Ce₂Fe₂O₃S₂ (I4/mmm, #139), (100) surface plane, 5.8 Å film
functional: MACE-MPA-0 (machine-learned potential)
γ_surf: 0.62 J/m²

Ru₂NiCuAl₂ (P4mm, #99), neutral Ni antisite on the Al site (8-fold site), 24-atom cell, from the pure elements
functional: DFT-HSE06
remark: doubtful: it includes the strain energy of another functional's geometry
E_f: 1.99 eV

Bi₂InO₄F (C2/m, #12)
functional: DFT-r2SCAN
electron effective mass m*: 0.49 m_e

MgCd5S4Te2 (P3m1), neutral Te vacancy (next to 1 Cd and 3 Mg), 36-atom cell, from the pure elements
functional: DFT-r2SCAN
E_f: 3.02 eV